Computed values

At the r²SCAN+rVV10 level, SbBr3/Cu(111), clean surface (adsorbed without dissociation, 1.14/nm²) (remark: at best metastable, as a reacted form is lower in r2SCAN+rVV10) shows a shortest bond from adsorbate Br to surface Cu of 2.54 Å and a largest change in Br-Sb bond length on adsorption of 0.128 Å.